| Formula | Symmetry | Theory | Remark | Bulk modulus [GPa] | lab value |
|---|---|---|---|---|---|
| BaLiSeF | P4/nmm | WC | - | 44 | - |
| Sn2PbCdS4 | Cmmm | vdW-DF-cx | - | 64 | - |
| NaRa2ReO6 | Fm-3m | PBEsol | - | 89 | - |
| InB3AsSb3 | Amm2 | MACE-MPA-0 (machine-learned potential) | - | 79 | - |
| FePd2Ni | I4/mmm | PET-OMat-S (machine-learned potential) | - | 137 | - |
| Zr4PbC2Se | P-6m2 | r2SCAN | - | 138 | - |
| NaInAs | C2/m | MACE-MPA-0 (machine-learned potential) | - | 27 | - |
| CrRh | R-3m | PBEsol | not the ground state; doubtful | 287 | - |
| TaVSi | P4/nmm | r2SCAN | - | 218 | - |
| Y3AlN | Pm-3m | PET-OMat-S (machine-learned potential) | - | 84 | - |
| ScInSe3 | R3m | r²SCAN+D3(BJ) | - | 37 | - |
| ZrPt5Ag2 | I4/mmm | SevenNet-l3i5 (machine-learned potential) | - | 180 | - |
| La2NiSi3 | P-62m | PET-OMat-S (machine-learned potential) | - | 78 | - |
| CoCu6Al7 | P2/m | r2SCAN | - | 144 | - |
| CdHg4S5 | I-4 | r2SCAN | - | 59 | - |
| simple cubic Bi | Pm-3m | PBEsol | - | 54 | Bi (R-3m): bulk modulus 33 GPa (298 K) |